HfNbCS (space group No. 187) by DFT-PBEsol -> mean atomic volume 13.9 Å3/atom
Zr₂CuRh (space group No. 65), superlattice with 1/1 periodicity by BEEF-vdW -> heat of formation -0.44 eV per atom